Computed values

formula	symmetry	system	method	remark	result
tetragonal lithium calcium germanate	I-42m	point defect Li_Ge	r²SCAN with HSE06 band edges	-	ZPL position for electron capture by a center of charge -2 2.46 eV; dFC (electron capture, initial charge state -2) 1.19 eV; mean phonon energy Eph for capture of an electron by the -2 charge state 61 meV; HR factor S, lower limit (e⁻ capture, charge state -2) 19.6; classical activation energy for non-radiative electron capture by a centre of charge -2 0.34 eV; peak emission energy Eem for electron capture at charge -2 (if radiative) 1.27 eV
Gd3GaO6	Cmc21	(110) surface, ending in O over Gd, O and Ga, from the bulk band edges	r2SCAN	-	ionization potential 5.4 eV
triclinic BiHgN	P-1	(001) slab, N-terminated, with Hg beneath	r²SCAN+rVV10	-	work function φ 4.5 eV
Al2.5Bi1.5C3	R-3m	substitutionally disordered alloy	r2SCAN	The cell didn't keep the structure that is given, since its atoms moved up to 2.0 Å from their sites and it was strained by 6%, so its values are those of a distorted form	mean atomic volume 16 Å³ per atom
AlSbP (P fraction 0.745)	F-43m	substitutionally disordered alloy	r²SCAN+rVV10	-	enthalpy of formation -0.6 eV atom⁻¹
monoclinic NaBr·2H2O	P21/c	point defect Na_i, under the most favorable growth conditions for the defect	r²SCAN+rVV10 with HSE06 band edges	further charges may be stable	formation energy (charge +1, Fermi level at VBM) -2.13 eV
rhodonite (manganese metasilicate)	P-1	(1-11) slab, terminated by O (out of MnO2), with Mn (out of MnSiO2), O (out of MnO), Mn (out of MnO), SiO2 (out of MnSiO2), O, MnO (out of MnO2) and MnSiO beneath	r²SCAN+U	-	surface energy 0.8 J/m²
orthorhombic W2O3(PO4)2	Pnma	point defect N_O, Wyckoff position 4c at (0.49, 0.25, 0.11), growth conditions giving the defect its lowest formation energy	r²SCAN with HSE06 band edges	further charges may be stable	defect formation energy E^f for a mid-gap Fermi level 3.62 eV
orthorhombic MgSn2O3	Pnma	(101) slab, terminated by Sn (out of SnO), with O (out of Sn2O), Sn, O, Mg, O, 2 Sn (out of Sn2O), O (out of SnO) and O beneath, from the bulk band edges	HSE06	-	ionization potential 5.1 eV
hexagonal copper monosulfide	-	(10-11) slab, terminated by S (out of CuS), with CuS and Cu beneath	r2SCAN	-	work function φ 5.4 eV
cubic Sr6TiO8	Fm-3m	point defect Li_Sr	DD-RSH-CAM	further charges may be stable	(+/-) CTL above the VBM 2.25 eV; (+/-) CTL below the CBM 3.99 eV
Ge0.867Hg0.133Te	R3m	substitutionally disordered alloy	r²SCAN+rVV10	-	mixing energy per atom (ΔE_mix) 6.0 meV atom⁻¹; interaction parameter Ω 0.104 eV per shared site; mass density 6.61 g/cm3; excess volume relative to Vegard's law 0.3 %
Te	R-3m	-	r²SCAN+rVV10	-	exfoliation energy 20.5 meV/Å²; E_exf 104 meV atom⁻¹; E_exf (lower-energy stacking) 22.7 meV/Å²
orthorhombic BiCuSF2	Cmcm	(001) slab, terminated by a half-occupied layer of Cu, with F beneath, from the bulk band edges	HSE06	-	ionization potential 7.3 eV
hexagonal Cs3W2Cl9	P63/mmc	(10-11) slab, Cl-terminated, with Cs beneath	r²SCAN+U+rVV10	-	μ_loc (topmost W atoms) 1.78 Bohr magnetons
trigonal AgScP2S6	P-31c	neutral point defect V_P, P-rich limit	r²SCAN+rVV10	-	defect formation energy 3.2 eV